Calculated properties

r2SCAN with HSE06 band edges gives substitutional S on the As site in zincblende gallium monoarsenide [F-43m] (Δμi = 0 for all elements, relative to the elemental phases) (remark: not checked against measurements) a defect formation energy with EF halfway between the VBM and CBM of -0.14 eV and a defect charge state q (EF at midgap) of 1 e. PBE0-D3(BJ)//ωB97X-D3(BJ) gives the gas-phase dissociative electron attachment e⁻ + PO(OMe) → P(OMe) + O⁻ (remark: not checked against measurements) a thermodynamic threshold energy at 0 K of 5.50 eV. optB86b-vdW predicts that a parallel bilayer of PtSe2 on HfS2 in AbC CaB stacking (atomic planes listed from the bottom, A/B/C for anions, layers strained to share one in-plane unit cell) (remark: not checked against measurements; sensitive to the choice of valence shells) has a stacking energy relative to AbC AbC of 82.63 meV per unit cell and a d_int (distance between the layers' facing atomic planes) of 3.606 Å. transition-state theory on HSE06-D3(BJ)//r2SCAN+rVV10 gives the reaction [C2H3O2]* + Hf(NMe2)4 → NMe2* + [C2H3O2]Hf(NMe2)3* (Hf(NMe2)4 = tetrakis(dimethylamido)hafnium) at a full inhibitor layer of acetic acid (bound by AcOH + OH* → C2H3O2* + H2O; 5.4 per nm²), less one molecule per cell, on a-Al2O3 slab with 7.2 surface OH per nm² (1.11 nm² surface unit cell, gas-phase pressure of 10 Pa) (remark: not checked against measurements; in the adsorbed product the ligand only bridges to the surface; one patch of a glass that a learned potential made; the product can fall back, so it assumes a further step that takes 1 s; the reference layer relaxed to a lower form; the slab has a lower form; with estimated vibrations) a log10 of net reaction events per site per second at 150 °C, disregarding competing reactions of -17.3, a log10 of net reaction events per site per second at 250 °C, disregarding competing reactions of -15.2 and a log10 of net reaction events per site per second at 350 °C, disregarding competing reactions of -14.5. B2GP-PLYP-D3(BJ)//ωB97X-D3(BJ) predicts that the gas-phase dissociative ionization e⁻ + SnFCl2 → SnCl2 + F⁺ + 2 e⁻ (remark: not checked against measurements) has a thermodynamic threshold energy at 0 K of 20.14 eV. r2SCAN predicts that V_O near the Si4O5N2/Si(001) interface (0.3 Å into the amorphous Si4O5N2 from interface 1, total charge 0, reaction: Si-Si + HF → Si-F + H-Si) (remark: one path at one site in one model; the reactants have a lower arrangement; not checked against measurements) has an IS energy referenced to the separated reactants, neutral site and gas-phase HF of 0.77 eV. HSE06 on r2SCAN geometries gives an O atom (bonded to 1 In, 2 Ga and 1 Zn; to 1 In and 2 Ga without the defect; 3.62 Å from the defect) at interstitial H (charge +1; as a hydroxyl; nearest metals Zn at 2.6 Å, Ga at 2.7 Å, In at 2.7 Å, Zn at 2.7 Å and Zn at 2.8 Å) in a-InGaZnO4 cooled at a rate of 270 × 10¹² K/s (remark: such values missed their lab check; a learned potential made the glass) a NQCC C_Q for ¹⁷O of -3.68 MHz. transition-state theory on RPBE//r2SCAN+rVV10 gives the etch step (*O)2Si(OH)2 + H2O(g) + H2O(g) → (*O)Si(OH)3 + *OH + H2O(g) (H2O breaking the Si-O back bond, with a second H2O as the proton's relay; once the site has reacted with 1 H2O) on amorphous SiO2 slab terminated with OH at an areal density of 4.1 nm⁻² (surface Si with pre-reaction bonds to O of 1.61, 1.63, 1.63 and 1.63 Å, of which the 1.63 Å one breaks, lateral cell area 1.45 nm²) (remark: r2SCAN+rVV10 missed its lab check on barriers; a barrierless path may exist; one patch of a glass that a learned potential made; one site of one small amorphous model; the surface is metastable, as it has a lower form) a log₁₀[k(25 °C)/s⁻¹] for reaction from the adsorbed complex of -16.3, a log₁₀[k(250 °C)/s⁻¹] for reaction from the adsorbed complex of -4.0 and a log₁₀[k(600 °C)/s⁻¹] for reaction from the adsorbed complex of 2.5. r2SCAN gives substitutional Ca on the Hf site in hafnium(IV) oxide [P4_2/nmc] a dNN(Ca–O) at q = 0 of 2.25 Å and a calcium displacement from the lattice site in the 0 charge state of 0.04 Å. scalar-relativistic MP2 predicts that an isolated pair of neutral P and Rh atoms (lowest electronic state found, relative to the separate atoms) (remark: not checked against measurements; far from CCSD(T), as second order isn't enough) has an interaction energy ΔE_int at 1.5 Å of 2.723 eV, an interaction energy ΔE_int at 1.6 Å of -0.996 eV, an interaction energy ΔE_int at 1.8 Å of -4.425 eV and an interaction energy ΔE_int at 2 Å of -5.136 eV. r2SCAN predicts that polar o-Hf0.5Zr0.5O2 co-doped on the cation sublattice with Ca (6.25%) and W (6.25%) (zero stress, single Hf14Zr14Ca2W2O64 SQS cell, homogeneous polarization switching with polar and spacer layers interchanged) (remark: the same calculation in r2SCAN+rVV10 missed its lab check; real films switch at far lower fields) has an Ec,int from the path's maximum slope, forward direction of 7.1 MV/cm and an intrinsic coercive field from max. dE/dP along the path, backward switching of 9.5 MV/cm. ωB97M-V//r2SCAN+rVV10 predicts that the reaction OH* + AcOH → OAc* + H2O (AcOH = acetic acid) on model native oxide of Mo: a-MoO3, 4.1 OH nm⁻² (in-plane cell area 1.46 nm²) (remark: not checked against measurements; one patch of a glass that a learned potential made) has a reaction energy with the products still adsorbed, referenced to the separated reactants of -0.53 eV, a reaction energy between isolated reactants and isolated products of -0.03 eV and a gaseous product desorption energy of 0.50 eV. r2SCAN+rVV10//rev-vdW-DF2 gives the reaction Co(EtCp)* + H* → Co* + EtCpH* on Si-terminated CoSi2(111) (EtCpH: 1-ethylcyclopentadiene) (remark: the same calculation in rev-vdW-DF2 missed its lab check; the saddle is only one stage's, and another may be higher; DFT didn't follow the whole path; the saddle is mainly another motion than the bond's breaking) a transition-state energy relative to the separately adsorbed reactants of 2.34 eV. HSE06 ΔSCF on r2SCAN+rVV10 geometries gives a C atom (in C4H10AlO; bonded to 3 H and Al) of reacted AlMe2(OiPr) (split into C4H10AlFO (with F from the slab, on F) and CH3 (on Si)) on β-Si3N4(0001) with 6.0 F and 6.0 NH per nm² (adsorption density 0.67 nm⁻²) (remark: not checked against measurements; other products may be lower) a C 1s core-level shift with respect to C bound to 3 H and Al in gaseous dimethylaluminum isopropoxide of -0.77 eV. RPBE + defect scattering theory gives substitutional Cr on the Ni site in nickel monoaluminide [Pm-3m] (remark: not checked against measurements; the functionals differ widely) a residual resistivity per atomic percent in the dilute limit of 10.1 μΩ cm per at.%. rev-vdW-DF2 predicts that the reaction 5/2 AlH3(N(CH3)3)(g) + 1/2 [RuF5]2(g) → Ru(s) + 5/2 AlHF2(g) + 5/2 N(CH3)3(g) + 5/2 H2(g) (remark: this method missed its lab check, putting depositions too far uphill) has an E_elec(products) − E_elec(reactants) of -8.94 eV, a Gibbs reaction energy at 200 °C, all gases at 1 bar each of -12.23 eV, a Gibbs reaction energy at 300 °C, all gases at 1 bar each of -12.86 eV and a Gibbs reaction energy at 400 °C, all gases at 1 bar each of -13.48 eV. HSE06 on r2SCAN geometries predicts that a Zn atom (bonded to 4 O at 1.96 to 2.07 Å) in amorphous In-Zn oxide (In:Zn = 2:1) (defect-free, quenched sample 1) (remark: such values missed their lab check; a learned potential made the glass) has a ⁶⁷Zn NMR quadrupolar coupling parameter C_Q of 20.5 MHz. RPBE on rescaled r2SCAN geometries predicts that a free-standing 0.45 nm diameter [100] nanowire of Cu [Fm-3m] (5 atoms per repeat) (remark: not checked against measurements) has a per-atom excess energy E_exc vs. bulk (0 K) of 0.982 eV atom⁻¹ and a (E − E_bulk)/A at 0 K (A the nominal surface area) of 1.47 J m⁻². ωB97M(2)//PBE0-D3(BJ) predicts that the gas-phase reaction Cr(CO)5(PH3) → Cr(CO)4(PH3) + CO (remark: this method missed its lab check) has a BDE at 298 K of 189.7 kJ mol⁻¹. rev-vdW-DF2 on r2SCAN+rVV10 geometries gives Zn on free-standing divacancy graphene (remark: the same calculation in r2SCAN+rVV10 missed its lab check) an Eb at the lowest-energy site, relative to the free atom (positive = bound) of 2.22 eV, an energy at the penetration transition state, referenced to the free atom of 0.54 eV, a ΔE_min (ref. adatom on pristine sheet) of -2.10 eV and an ETS for penetration vs. adatom on the pristine sheet of 0.67 eV. binary-encounter-Bethe (BEB) theory on Hartree-Fock orbitals with an ωB97M-V threshold gives gaseous WOS2 (name: oxodisulfidotungsten) (remark: not checked against measurements; Hartree-Fock's electronic state may differ from DFT's) a total ionization cross section at an incident electron energy of 10 eV of 0.120 Å², a total ionization cross section at an incident electron energy of 12 eV of 0.796 Å², a total ionization cross section at an incident electron energy of 15 eV of 2.63 Å², a total ionization cross section at an incident electron energy of 20 eV of 5.74 Å², a total ionization cross section at an incident electron energy of 30 eV of 9.56 Å² and a total ionization cross section at an incident electron energy of 50 eV of 12.3 Å². transition-state theory on rev-vdW-DF2//r2SCAN+rVV10 gives Mo(CO)6 adsorbed on a full inhibitor layer of 1,3-dimethylimidazol-2-ylidene (bound by IMe → C5H7N2* + ½ H2; 2.6 per nm²) on bare Mo(110) surface (in-plane cell area 1.54 nm²) (remark: not checked against measurements; the adsorbed precursor has a lower state, perhaps behind a barrier; with estimated vibrations) a decadic logarithm of the molecular desorption rate constant in s⁻¹ at 150 °C of 12.3. transition-state theory on r2SCAN+rVV10 predicts that a single Si adatom on TiN(111), with a full layer of NH in the places of the next N (remark: this method missed its lab check on barriers; an idealized termination) has a Γ_hop per path in the easiest direction at 25 °C of 0.061 s⁻¹, a Γ_hop per path in the easiest direction at 100 °C of 42 s⁻¹, a Γ_hop per path in the easiest direction at 250 °C of 73000 s⁻¹ and a Γ_hop per path in the easiest direction at 400 °C of 4.5e+06 s⁻¹. PBE0-D3(BJ)//ωB97X-D3(BJ) predicts that the gas-phase dissociation MoCl3(PMe3) → MoCl3 + PMe3 (remark: not checked against measurements; a ground state's spin is unsure) has a bond dissociation energy at 0 K of 1.56 eV. r2SCAN+rVV10 gives a 180° (10-10) domain wall in the R3c phase of LiNbO3 (X domain wall under a biaxial strain of +3% normal to the polar axis) (remark: not checked against measurements) a calculated band gap (of a single domain, on the supercell's k-mesh) of 3.94 eV, a calculated band gap (with the walls, on the supercell's k-mesh) of 3.11 eV, a ΔEv (relative to single domain) of 0.18 eV and an Ec − Ec(single domain) of -0.65 eV. r2SCAN with HSE06 band edges gives substitutional Rh on the Si site in 4H-carborundum (Wyckoff 2b site with 4 C neighbours, mean distance 1.89 Å, under the most favourable growth conditions, Δμ_Rh = -1.1 eV and Δμ_Si = -0.59 eV relative to the elemental phases) (remark: not checked against measurements) a ΔEf(q = +1) with the Fermi energy at the VBM of 3.25 eV, a ΔEf(q = 0) with the Fermi energy at the VBM of 5.00 eV, a ΔEf(q = -1) with the Fermi energy at the VBM of 7.32 eV, a ΔEf(q = -2) with the Fermi energy at the VBM of 10.13 eV and a defect formation energy with EF halfway between the VBM and CBM of 4.81 eV. optB88-vdW//rev-vdW-DF2 predicts that the dissociation of adsorbed CH3N(C)CH2CNCH3 into adsorbed CH3N(C)CH2CNCH2 and H on Ni(111) (remark: the same calculation in rev-vdW-DF2 missed its lab check) has a reaction barrier measured from the adsorbed reactant of 1.25 eV. r2SCAN with semicore states predicts that an O atom (bonded to 1 In, 1 Ga and 1 Zn at 1.88 to 2.09 Å) in a-InGaZnO (In:Ga:Zn = 2:1:2) (pristine, quenched model 2) (remark: such values missed their lab check; a learned potential made the glass) has a NQCC C_Q for ¹⁷O of 4.69 MHz. ωB97M-V/C-PCM//B3LYP-D4 predicts that the aqueous reaction CH3C(O)OOH + Si(OH)(PH2)(SiH3)2 → CH3COOH + Si(OH)(PH2)(SiH3)(OSiH3) (undissociated molecules at 1 mol/L in pure water, no explicit solvent) (remark: checked against only a few measurements) has a Gibbs free energy of reaction at 25 °C of -528.8 kJ mol⁻¹. transition-state theory on optB88-vdW//r2SCAN+rVV10 gives the reaction [CH3S]* + HfCp(NMe2)3 → NMe2* + [CH3S]Hf(C5H5)(NMe2)2 (HfCp(NMe2)3 = (cyclopentadienyl)tris(dimethylamido)hafnium) at a full inhibitor layer of methanethiol (bound by MeSH → CH3S* + ½ H2; 8.1 per nm²), less one molecule per cell, on bare W(110) surface (1.48 nm² surface unit cell, gas-phase pressure of 10 Pa) (remark: not checked against measurements; from a constrained structure, not a true saddle; the reference layer relaxed to a lower form; with estimated vibrations) a common logarithm of the forward reaction rate coefficient (per second, from the adsorbed state) at 250 °C of -43.7. HSE06 ΔSCF on r2SCAN geometries predicts that an In atom (neighbours O at 2.17, 2.23, 2.23, 2.25 and 2.29 Å; H at 1.86 Å; nearest metal In at 3.19 Å; 1.86 Å from the defect) at an O vacancy holding two H (charge 0; as two H on metals; the missing O was bonded to 4 In; nearest metals In at 2.1 Å, In at 2.2 Å, In at 2.6 Å, In at 2.6 Å and In at 3.5 Å) in a-InGaO (In:Ga = 2:1) (remark: not checked against measurements; a learned potential made the glass) has an In 3d core-level shift (CLS) from the mean In binding energy in the pristine film of 0.16 eV. DD-r2SCAN gives an interstitial Tc atom in diamond cubic elemental silicon (total spin moment of 1 μB in the 0 charge state and 2 μB in the -1 charge state) an E(0/−) - E_VBM of 0.88 eV and an E_CBM - E(0/−) of 0.27 eV.